Computed values

monoclinic La2RhPt [P2_1/m]
functional: DFT (r2SCAN)
remark: metallic, and in good metals electrons carry most of the heat
ratio of bulk to shear moduli (K/G): 4.03
v_l: 3.39 km s⁻¹
transverse sound velocity: 1.46 km s⁻¹
average speed of sound: 1.65 km s⁻¹
Debye temperature (Θ_D): 169 K
minimum lattice thermal conductivity: 0.42 W m⁻¹ K⁻¹

Ca5Ti2N6 [P-1]
functional: DFT (r2SCAN)
ratio of bulk to shear moduli (K/G): 2.09
v_l: 6.95 km s⁻¹
transverse sound velocity: 3.76 km s⁻¹
average speed of sound: 4.20 km s⁻¹
Debye temperature (Θ_D): 507 K
minimum lattice thermal conductivity: 1.3 W m⁻¹ K⁻¹